Crystal	Space group	System	Functional	Remark	Result
chlorine incorporated in place of oxygen in the amorphous InGaZnO4 network	-	O site with bonds of 1.90 Å to Ga, 2.13 Å to Zn, and 2.18 and 2.25 Å to In before substitution	r²SCAN	a learned potential made the glass; not checked against measurements; one site in one model; the ion has left its site, so it's more like an interstitial near a neutral vacancy; includes a lasting rearrangement of the glass; in a larger cell the conduction band may take its electrons	(+1/−1) transition level below the conduction band -0.74 eV
pair of neutral He and Si atoms in vacuum	-	lowest electronic state found, positive when Si carries the partial positive charge	scalar-relativistic r²SCAN	-	dipole at 2 Å internuclear separation -0.66 D; dipole at 2.2 Å internuclear separation -0.44 D; dipole at 2.4 Å internuclear separation -0.29 D; dipole at 2.6 Å internuclear separation -0.19 D
beta-Si3N4	P63/m	As on N's site, on the N site with 3 Si neighbours at a mean 1.74 Å, net spin 1 μB at charge -1 and 0 μB at charge -2, in a metastable form at charge -1	r²SCAN	one charge is never the lowest (negative U)	configuration coordinate displacement ΔQ for the -1/-2 transition 2.00 amu^½ Å; maximum atomic displacement between charge states -1 and -2 0.29 angstrom
gas-phase reaction Pt(C2H4)(CO)3 → Pt(CO)3 + C2H4	-	-	CCSD(T)//PBE0-D3(BJ)	not checked against measurements	bond dissociation enthalpy at 298 K 25.6 kJ/mol
otherwise hydrogen-terminated silicon (001)-(2×1) with one arsenic atom just below the adsorption site	-	reaction Ge2H6(g) → GeH3* + GeH3* (dissociative adsorption) at the two atoms of one dimer (bare Si and bare Si), 2.36 nm² slab cell	transition-state theory on rev-vdW-DF2//r²SCAN+rVV10	r2SCAN+rVV10 missed its lab check on barriers	log10 k_ads→TS (k in s⁻¹) at 800 °C 9.6; log10 k_ads→TS (k in s⁻¹) at 1000 °C 10.1
gas-phase bond cleavage in SiHFBr2⁻ yielding SiHFBr + Br⁻	-	-	ωB97M-V//ωB97X-D3(BJ)	not checked against measurements	reaction energy for dissociation at 0 K 1.47 eV
bare NiSi(010), in the setting Pnma, whose b is the shortest axis	-	C atom (in C10H10Ru; bonded to H, 2 C and Ru; one of 8 alike) of reacted RuCp2 (rearranged), coverage 0.89 per nm²	PBEsol ΔSCF on r²SCAN+rVV10 geometries	not checked against measurements; the thin slab distorts; the surface is metastable, as it has a lower form; other products may be lower	C 1s core-level shift relative to C bonded to H, 2 C and Ru in gas-phase RuCp2 (adsorbate-free surface's work function added) -0.05 eV
the asymmetric 88° grain boundary (9 2 -1)/(-4 3 -19) in C11b MoSi2	-	-	PBEsol + Landauer transport	the same calculation in r2SCAN missed its lab check on pure metals' clean boundaries; a form of nearly equal energy has another resistance; sensitive to the cell, as the crystal has few channels	specific resistance 19.7 fΩ m²; ⟨R⟩ for electrons impinging from the (9 2 -1) grain 69.3 %; ⟨R⟩ for electrons impinging from the (-4 3 -19) grain 76.2 %; conductance per area from the Landauer formula 0.03685 ×10¹⁵ S/m²
polar orthorhombic (Pca21) Hf0.5Zr0.5O2 with Sc on 6.25% of the cation sites and compensating vacancies on 1.56% of the O sites	-	(111) epitaxial film, -1% biaxial strain, alloy modeled by one Hf15Zr15Sc2O63 SQS	r²SCAN+rVV10	-	density ρ 8.056 g cm⁻³; ω_eff of the polar phonons 317 cm⁻¹
Ta6 cluster adsorbed on the bare TiN(111) surface with Ti termination	-	lowest-energy structure found, unreacted with the surface	PBEsol	the same calculation in r2SCAN+rVV10 missed its lab check; includes a change of the slab's own moment; a larger cell may hold a lower, longer shape; the slab's magnetism may be an artefact	binding energy per atom relative to isolated adatoms (positive = bound) 1.35 eV; adatom detachment energy (one atom, final state an isolated adatom) 1.88 eV
HfCl4 on an initially clean (110) surface of RuAl	-	coverage 1.00 per nm², reacted: split into HfCl3 (on Al and Ru) and Cl (on Al and Ru), 1 Hf-Cl bond opened	r²SCAN+rVV10	this method missed its lab check; other products may be lower	ΔE_ads, reactive, from the gas phase (exothermic < 0) -2.67 eV
hydroxylated monoclinic HfO2(-111) surface (2.3 terminal OH/nm², 2.3 bridging OH/nm²)	-	F atom (bonded to Hf of the surface; accepting an H bond from O; one of 2 alike) of reacted F2 (split into 2 × F (on Hf)), adsorbed at an areal density of 0.76/nm²	r²SCAN on r²SCAN+rVV10 geometries	other products may be lower	F Bader charge (ground state) -0.73 e; Q_Bader of F (final state, incl. core-hole charge) 0.02 e; change in adsorbate Bader electron population from the ground state to the core-hole state (overestimates electron transfer) 0.26; range (max − min) of F 1s shifts over like atoms in the initial-state approximation 0.11 eV
α-cristobalite SiO2(101) with 4.9 single silanols per nm²	-	band of the Si-O stretch of OH bonded to Ga and Si (mixed with the motion of the slab's own bonds; one mode per cell) at the reacting site after the step O-H* + GaMe3 → O-GaMe2* + CH4, 1.6 nm² cell	r²SCAN+rVV10	the product may have lower forms	average bond length for the stretching mode 1.663 angstrom; longitudinal Cartesian force constant between the bonded atoms 20.5 eV/Å²; assigned motion's contribution to the vibrational band 65 %
intermediate in the aqueous cleavage of the Si-N bond of Si(OH)3-NH2 (a cluster model of silicon nitride) by HCl	-	3 further explicit waters, etchant at 1 mol/L, its parts already together, associative path; at this point: adduct	ωB97M-V/SMD//B3LYP-D4	-	bond order (Wiberg) of the Si–N linkage to the departing fragment 0.49; partial charge on the central Si from IAO population analysis 1.79 e; net atomic charge of the leaving N from IAO population analysis -0.78 e; WBI(Si–Cl, new bond) 0.47
clean Mo(110) surface	-	bis(ethylbenzene)molybdenum adsorbed on a full inhibitor layer of acetic acid (bound by AcOH → C2H3O* + O* + ½ H2; 3.9 per nm²), lateral cell area 1.54 nm², under 10 Pa of gas	transition-state theory on rev-vdW-DF2//r²SCAN+rVV10	not checked against measurements; its electronic state is in doubt; with estimated vibrations	log10 of the equilibrium fractional coverage of the molecular (non-dissociated) precursor state at 250 °C, ignoring its reactions -4.8
β-Ga2O3	-	Cr at the Ga position (CrGa), charge 0, spin 3/2, on the Ga site with 6 O at a mean 2.00 Å, about Cs symmetry, nucleus: Ga with 4 O at 1.83 to 1.86 Å, 3.3 Å from the atom with the most spin	DD-PBE0 on HSE06 geometries	the isotropic part lacks core polarization	A_iso(⁶⁹Ga) 8.66 MHz; Ga-69 dipolar hyperfine constant A_dip (A∥ = A_iso + 2A_dip) 0.77 MHz